Calculated properties

* a shorted capacitor of polar (Pca21) Hf0.5Zr0.5O2 (111) between Rh(111) electrodes, 6 cation planes thick, ordered alloy, fcc Rh strained to fit the film, abrupt single-domain model, polarization counted from cubic fluorite, with 1/2 O removed and 1/2 F added for each outermost cation at its top interface, polarized away from the top interface: PBEsol on r2SCAN+rVV10 geometries (remark: not checked against measurements) Ez in the film (+z along the out-of-plane polarization) 2.6 MV/cm